First-principles data

compound, space group, case, functional, remark, result
(0001) rhombohedral Ag surface, "R-3m, No. 166", film thickness 7.3 Å, DFT-PBE, doubtful, density of states within about 0.2 eV of the Fermi energy 0.305 states/eV per atom
tetragonal rutile VO2, -, -, DFT-PBE, -, density of states within about 0.2 eV of the Fermi energy 0.504 states/eV per atom; spin polarization ratio near the Fermi energy 99.25 %; maximum atom-resolved spin moment 1.040 μ_B
CrN, P-6m2, "(11-20) surface, 4.0 Å film", DFT-PBEsol, doubtful, density of states within about 0.2 eV of the Fermi energy 0.935 states/eV per atom
monoclinic W2MoSi6, "C2/m, No. 12", -, WC+SOC, -, density of states within about 0.2 eV of the Fermi energy 0.090 states/eV per atom
orthorhombic ZrSi2, "Fddd, No. 70", -, DFT-PBE, -, density of states within about 0.2 eV of the Fermi energy 0.343 states/eV per atom
SrPd2Ge2, I4/mmm, -, DFT-r2SCAN, -, density of states within about 0.2 eV of the Fermi energy 0.525 states/eV per atom
MnP, -, "(100)-oriented film, ≈8-Å-thick layer", DFT-PBEsol, -, density of states within about 0.2 eV of the Fermi energy 0.871 states/eV per atom; spin polarization ratio near the Fermi energy -6.90 %; maximum atom-resolved spin moment 2.064 μ_B
(11-20) hexagonal AgAl3 surface, "P-6m2, No. 187", film thickness 10.1 Å, DFT-PBEsol, -, density of states within about 0.2 eV of the Fermi energy 0.435 states/eV per atom
PdTe2, P-3m1, -, RPBE, -, density of states within about 0.2 eV of the Fermi energy 0.501 states/eV per atom
tetragonal AgNiIn, "I4mm, No. 107", -, DFT (LDA), -, density of states within about 0.2 eV of the Fermi energy 0.466 states/eV per atom; average Fermi velocity 6.916 10⁵ m/s
trigonal TiMoN2, "P-3m1, No. 164", -, AM05, -, density of states within about 0.2 eV of the Fermi energy 0.266 states/eV per atom; average Fermi velocity 3.726 10⁵ m/s
(100) orthorhombic PtNiGeSi surface, "Pmn21, No. 31", film thickness 7.0 Å, DFT-PBEsol, -, density of states within about 0.2 eV of the Fermi energy 0.464 states/eV per atom
(11-20) trigonal GaVGe2 surface, "P3m1, No. 156", film thickness 6.2 Å, DFT-PBE, doubtful: the cell's symmetry or starting geometry may have kept it from a lower structure, density of states within about 0.2 eV of the Fermi energy 0.662 states/eV per atom
(100) tetragonal Ag2CuIn surface, "I-4m2, No. 119", film thickness 8.1 Å, PBE+D3, doubtful, density of states within about 0.2 eV of the Fermi energy 0.318 states/eV per atom
(100) tetragonal Ti4CS surface, "I-4m2, No. 119", film thickness 8.9 Å, RPBE, -, density of states within about 0.2 eV of the Fermi energy 0.762 states/eV per atom
Ti, -, "(001)-oriented film, ≈12 Å thick, Ti → Sb substitution at the outermost Ti sites", DFT-r2SCAN, -, density of states within about 0.2 eV of the Fermi energy 0.897 states/eV per atom
orthorhombic PtPdGeSi, "Pmn21, No. 31", -, DFT (LDA), -, density of states within about 0.2 eV of the Fermi energy 0.256 states/eV per atom
InP, -, "(110) film, about 10 Å thick", PW91, -, density of states within about 0.2 eV of the Fermi energy 0.519 states/eV per atom
(001) rock salt LaTe surface, -, film thickness 19.5 Å, DFT (LDA), -, density of states within about 0.2 eV of the Fermi energy 0.787 states/eV per atom
(110) tetragonal NiCuAl2 surface, "P4/mmm, No. 123", film thickness 4.1 Å, WC, -, density of states within about 0.2 eV of the Fermi energy 0.365 states/eV per atom
rhombohedral TaMo4, "R-3m, No. 166", -, DFT-PBEsol, -, density of states within about 0.2 eV of the Fermi energy 0.471 states/eV per atom
(111) cubic FeCo3 surface, "Pm-3m, No. 221", film thickness 6.0 Å, vdW-DF-cx, -, density of states within about 0.2 eV of the Fermi energy 1.011 states/eV per atom; spin polarization ratio near the Fermi energy -65.68 %; maximum atom-resolved spin moment 2.698 μ_B
trigonal ZrSeTe, "P3m1, No. 156", "free-standing 2D crystal, 3-layer slab", DFT (LDA), -, density of states within about 0.2 eV of the Fermi energy 0.270 states/eV per atom
orthorhombic NiGe, Pnma, "(100) surface, 8.1 Å film", DFT-PBE, -, density of states within about 0.2 eV of the Fermi energy 0.569 states/eV per atom
(010) MnP-type PtGe surface, -, film thickness 7.4 Å, revPBE, -, density of states within about 0.2 eV of the Fermi energy 0.424 states/eV per atom
(11-20) trigonal WMo2 surface, "P-3m1, No. 164", film thickness 4.5 Å, DFT-PBE, doubtful, density of states within about 0.2 eV of the Fermi energy 1.055 states/eV per atom
RuNi, R-3m, "(10-10) surface, 4.5 Å film", DFT-PBEsol, -, density of states within about 0.2 eV of the Fermi energy 1.921 states/eV per atom
(010) orthorhombic PtPd5Si3 surface, "Amm2, No. 38", film thickness 22.2 Å, DFT-r2SCAN, -, density of states within about 0.2 eV of the Fermi energy 0.200 states/eV per atom
rammelsbergite (NiAs2), Pnnm, -, WC, -, density of states within about 0.2 eV of the Fermi energy 0.392 states/eV per atom
(101) tetragonal CsFe2As2 surface, "I4/mmm, No. 139", film thickness 10.8 Å, DFT-PBEsol, -, density of states within about 0.2 eV of the Fermi energy 0.852 states/eV per atom; spin polarization ratio near the Fermi energy -49.37 %; maximum atom-resolved spin moment 2.213 μ_B
CrB4, Pnnm, "(010) surface, 10.9 Å film", DFT (LDA), -, density of states within about 0.2 eV of the Fermi energy 0.309 states/eV per atom
(11-20) hexagonal ordered Hf0.5Ti0.5N surface, "P-6m2, No. 187", film thickness 6.1 Å, DFT-PBEsol, -, density of states within about 0.2 eV of the Fermi energy 0.660 states/eV per atom